crystal	symmetry	system	functional	Seebeck coefficient at 300 K and a carrier concentration of 1e+18 cm⁻³ [μV/K]	Seebeck coefficient at 300 K and a carrier concentration of 1e+19 cm⁻³ [μV/K]	Seebeck coefficient at 300 K and a carrier concentration of 1e+20 cm⁻³ [μV/K]	Seebeck coefficient at 300 K and a carrier concentration of 1e+21 cm⁻³ [μV/K]
Rb2CdCl4	I4/mmm	holes	r2SCAN + spin-orbit coupling	636	440	262	144
InSiTe3	C2/m	holes	HSE06 + spin-orbit coupling	410	224	114	47
tetragonal LaAg2BiO2Se2	P4mm, No. 99	p-type carriers	HSE06 + spin-orbit coupling	646	448	253	89
bertrandite (Be4Si2O7(OH)2)	-	p-type carriers	r2SCAN + spin-orbit coupling	740	542	343	146